Compound & Space group & System & Theory & Result & lab value \\
\hline
orthorhombic Ti$_2$Ba$_3$O$_7$ & Imm2 & -3% biaxial strain in (010), no Poisson relaxation & DFT-HSE06 & theoretical band gap 3.47 eV & - \\
UGeSe & I4/mmm & - & DFT-HSE06 & density of states within about 0.2 eV of the Fermi level 0.153 states/eV per atom; spin polarisation near the Fermi level 34.55 %; largest spin moment on one atom 1.941 μB & ordered moment = 0.3 μB (UGeTe type, for U) \\